{"formula": "glassy HfO2", "case": "one H2O molecule, at rest in the deepest energy well of a single cell, centered 2.45 Å from the closest atom of the undisturbed matrix, with a closest contact of 1.56 Å between H and O", "xc": "r2SCAN+rVV10", "remark": "a learned potential made the glass; for the intact gas, which may also react with the glass", "harmonic wavenumber of the guest with the glass held still (7th highest mode) [cm-1]": 390, "harmonic wavenumber of the guest with the glass held still (8th highest mode) [cm-1]": 330, "harmonic wavenumber of the guest with the glass held still (9th highest mode) [cm-1]": 260}
{"formula": "amorphous Nb2O5", "case": "one H2 molecule, at one cell's lowest site, centred 2.46 Å from the nearest atom of the undisturbed glass, closest contact H to Nb 2.46 Å, at rest", "xc": "r2SCAN+rVV10", "remark": "a learned potential made the glass", "harmonic wavenumber of the guest with the glass held still (highest mode) [cm-1]": 4240, "harmonic wavenumber of the guest with the glass held still (2nd highest mode) [cm-1]": 720, "harmonic wavenumber of the guest with the glass held still (3rd highest mode) [cm-1]": 560, "harmonic wavenumber of the guest with the glass held still (4th highest mode) [cm-1]": 350, "harmonic wavenumber of the guest with the glass held still (5th highest mode) [cm-1]": 290, "harmonic wavenumber of the guest with the glass held still (6th highest mode) [cm-1]": 190}
{"formula": "glassy SiO2", "case": "one CO2 molecule, at rest in the deepest energy well of a single cell, centered 3.09 Å from the closest atom of the undisturbed matrix, with a closest contact of 3.06 Å between C and O", "xc": "r2SCAN+rVV10", "remark": "a learned potential made the glass", "harmonic wavenumber of the guest with the glass held still (7th highest mode) [cm-1]": 60, "harmonic wavenumber of the guest with the glass held still (8th highest mode) [cm-1]": 40, "harmonic wavenumber of the guest with the glass held still (9th highest mode) [cm-1]": 30}
{"formula": "boron-doped amorphous silica (4 B per 15 Si, Si30B8O72 supercell)", "case": "one H2 molecule, at rest in the deepest energy well of a single cell, centered 3.18 Å from the closest atom of the undisturbed matrix, with a closest contact of 2.86 Å between H and O", "xc": "r2SCAN+rVV10", "remark": "the glass is a bond-switching model", "harmonic wavenumber of the guest with the glass held still (highest mode) [cm-1]": 4350, "harmonic wavenumber of the guest with the glass held still (2nd highest mode) [cm-1]": 230, "harmonic wavenumber of the guest with the glass held still (3rd highest mode) [cm-1]": 150, "harmonic wavenumber of the guest with the glass held still (4th highest mode) [cm-1]": 140, "harmonic wavenumber of the guest with the glass held still (5th highest mode) [cm-1]": 120}